| formula | symmetry | theory | remark | result |
|---|---|---|---|---|
| Ca₃LaIr | Cmcm, No. 63 | r²SCAN | - | ratio of the second-greatest to the greatest of the three principal plasma energies 0.99; share of sunlight that a flat surface absorbs 40 %; transmittance of daylight through a film 10 nm thick 45 %; plasmonic quality −ε1/ε2 at 633 nm 0.57; reflectance at 633 nm 58 %; contrast of the reflectance between polarisations at 633 nm 10 points |
| AgPd₂Al₅O₁₀H₂ | R3̄m, No. 166 | r²SCAN | - | ratio of the second-greatest to the greatest of the three principal plasma energies 1; share of sunlight that a flat surface absorbs 75 %; transmittance of daylight through a film 200 nm thick 10 %; plasmonic quality −ε1/ε2 at 555 nm 0.00; reflectance at 555 nm 15 %; contrast of the reflectance between polarisations at 555 nm 3 points |
| Ti₂Ta₂N₅ | C2/m, No. 12 | r²SCAN | - | ratio of the second-greatest to the greatest of the three principal plasma energies 0.62; share of sunlight that a flat surface absorbs 44 %; transmittance of daylight through a film 200 nm thick 0.00 %; plasmonic quality −ε1/ε2 at 555 nm 0.16; reflectance at 555 nm 40 %; contrast of the reflectance between polarisations at 555 nm 8 points |
| TiNb3S8 | P2/m | r²SCAN | - | ratio of the second-greatest to the greatest of the three principal plasma energies 0.45; share of sunlight that a flat surface absorbs 56 %; plasmonic quality −ε1/ε2 at 1064 nm 0.10; reflectance at 1064 nm 50 %; contrast of the reflectance between polarisations at 1064 nm 39 points |
| LaPt | Cmcm, No. 63 | r²SCAN | - | ratio of the second-greatest to the greatest of the three principal plasma energies 0.86; share of sunlight that a flat surface absorbs 47 %; transmittance of daylight through a film 10 nm thick 32 %; plasmonic quality −ε1/ε2 at 633 nm 0.00; reflectance at 633 nm 40 %; contrast of the reflectance between polarisations at 633 nm 5 points |
| LiBi₂ | Pnnm, No. 58 | r²SCAN | - | ratio of the second-greatest to the greatest of the three principal plasma energies 0.46; share of sunlight that a flat surface absorbs 39 %; transmittance of daylight through a film 10 nm thick 39 %; plasmonic quality −ε1/ε2 at 633 nm 0.75; reflectance at 633 nm 54 %; contrast of the reflectance between polarisations at 633 nm 60 points |
| Cs₂Au | I4/mmm, No. 139 | r²SCAN | - | ratio of the second-greatest to the greatest of the three principal plasma energies 1; share of sunlight that a flat surface absorbs 71 %; plasmonic quality −ε1/ε2 at 1550 nm 0.00; reflectance at 1550 nm 35 %; contrast of the reflectance between polarisations at 1550 nm 18 points |
| rock-salt YTe | Fm-3m | r²SCAN | - | ratio of the second-greatest to the greatest of the three principal plasma energies 1; share of sunlight that a flat surface absorbs 41 %; transmittance of daylight through a film 200 nm thick 1 %; plasmonic quality −ε1/ε2 at 555 nm 0.26; reflectance at 555 nm 29 %; contrast of the reflectance between polarisations at 555 nm 0 points |
| Mg₃NbN₃F | R3m, No. 160 | r²SCAN | - | ratio of the second-greatest to the greatest of the three principal plasma energies 1; share of sunlight that a flat surface absorbs 70 %; transmittance of daylight through a film 10 nm thick 75 %; plasmonic quality −ε1/ε2 at 633 nm 0.00; reflectance at 633 nm 14 %; contrast of the reflectance between polarisations at 633 nm 10 points |
| SrAl₃ | R3̄m, No. 166 | r²SCAN | - | ratio of the second-greatest to the greatest of the three principal plasma energies 1; share of sunlight that a flat surface absorbs 31 %; transmittance of daylight through a film 10 nm thick 17 %; plasmonic quality −ε1/ε2 at 350 nm 0.85; reflectance at 350 nm 67 %; contrast of the reflectance between polarisations at 350 nm 10 points |
| CaDyTe₂ | P4/mmm, No. 123 | r²SCAN | - | ratio of the second-greatest to the greatest of the three principal plasma energies 1; share of sunlight that a flat surface absorbs 61 %; transmittance of daylight through a film 10 nm thick 89 %; plasmonic quality −ε1/ε2 at 633 nm 0.00; reflectance at 633 nm 7 %; contrast of the reflectance between polarisations at 633 nm 0 points |
| 4Hb-TaS2 | P63/mmc | r²SCAN | - | ratio of the second-greatest to the greatest of the three principal plasma energies 1; share of sunlight that a flat surface absorbs 63 %; transmittance of daylight through a film 10 nm thick 63 %; plasmonic quality −ε1/ε2 at 633 nm 0.00; reflectance at 633 nm 28 %; contrast of the reflectance between polarisations at 633 nm 8 points |
| CuAl₄ | I4/mmm, No. 139 | r²SCAN | - | ratio of the second-greatest to the greatest of the three principal plasma energies 1; share of sunlight that a flat surface absorbs 15 %; transmittance of daylight through a film 10 nm thick 8 %; plasmonic quality −ε1/ε2 at 350 nm 2.76; reflectance at 350 nm 86 %; contrast of the reflectance between polarisations at 350 nm 2 points |
| Ti₃W₄Si₄N₁₃ | P3̄m1, No. 164 | r²SCAN | - | ratio of the second-greatest to the greatest of the three principal plasma energies 1; share of sunlight that a flat surface absorbs 62 %; transmittance of daylight through a film 200 nm thick 0.00 %; plasmonic quality −ε1/ε2 at 555 nm 0.00; reflectance at 555 nm 28 %; contrast of the reflectance between polarisations at 555 nm 11 points |
| Mg₂HfZr₃N₆ | P6₃/mmc, No. 194 | r²SCAN | only rough, in a semimetal | ratio of the second-greatest to the greatest of the three principal plasma energies 1 |
| Ta₄N₅ | I4/m, No. 87 | r²SCAN | - | ratio of the second-greatest to the greatest of the three principal plasma energies 0.36; transmittance of daylight through a film 200 nm thick 0.00 %; plasmonic quality −ε1/ε2 at 555 nm 0.30; reflectance at 555 nm 66 %; contrast of the reflectance between polarisations at 555 nm 8 points |